DFT results

| compound | symmetry | case | functional | result |
|---|---|---|---|---|
| Cs8 Sb4 Sn1 | Fd-3m | temperature: 300 | r2SCAN | lattice thermal conductivity along [001] at room temperature obtained by solving the BTE with r2SCAN force constants 0.36 W/mK |
| Be4AlAsSe4 | I-4 | temperature: 300, grain: 20 | r2SCAN | lattice thermal conductivity along [001] at room temperature obtained by solving the BTE with r2SCAN force constants 42.08 W/mK |
| Co2 Sn1 Te1 Zr2 | P-4m2 | temperature: 300, grain: 50 | r²SCAN+rVV10 | lattice thermal conductivity along [001] at room temperature obtained by solving the BTE with r2SCAN force constants 20.82 W/mK |
| Cs2 Hf2 K1 Mo2 N8 Rb1 | P2_1 | temperature: 300 | r2SCAN | lattice thermal conductivity along [001] at room temperature obtained by solving the BTE with r2SCAN force constants 0.88 W/mK |
| Cs2 O6 Sb1 V1 | Pnma | temperature: 300 | r2SCAN | lattice thermal conductivity along [001] at room temperature obtained by solving the BTE with r2SCAN force constants 0.45 W/mK |
| PKU-5 (Al4B6O15) | - | temperature: 300 | r2SCAN | lattice thermal conductivity along [001] at room temperature obtained by solving the BTE with r2SCAN force constants 23.15 W/mK; lattice heat conductivity over linear thermal expansivity (λ_lat/α) at room temperature with the r2SCAN functional 3.67 MW/m |
| BeB2C2 | Pmmn | temperature: 300 | r2SCAN | lattice thermal conductivity along [001] at room temperature obtained by solving the BTE with r2SCAN force constants 161.45 W/mK; lattice thermal conductivity enhancement on isotopic purification at room temperature (r2SCAN) 6.7 % |
| Al1 Ca1 Ga2 N3 O1 | P6_3mc | temperature: 300 | r2SCAN | lattice thermal conductivity along [001] at room temperature obtained by solving the BTE with r2SCAN force constants 28.12 W/mK |
| Cd2 Cs2 Ga2 K1 Rb2 Se8 Tl1 | P2_1 | temperature: 300 | r2SCAN | lattice thermal conductivity along [001] at room temperature obtained by solving the BTE with r2SCAN force constants 0.21 W/mK |
| beta-trigermanium tetranitride | - | temperature: 300 | r2SCAN | lattice thermal conductivity along [001] at room temperature obtained by solving the BTE with r2SCAN force constants 103.30 W/mK |
| MgGe3O6 | P312 | temperature: 300 | r2SCAN | lattice thermal conductivity along [001] at room temperature obtained by solving the BTE with r2SCAN force constants 22.61 W/mK; lattice thermal conductivity enhancement on isotopic purification at room temperature (r2SCAN) 3.5 % |
| MgCo2O4 (magnesium cobaltite) | Fd-3m | temperature: 300 | r2SCAN | lattice thermal conductivity along [001] at room temperature obtained by solving the BTE with r2SCAN force constants 64.19 W/mK |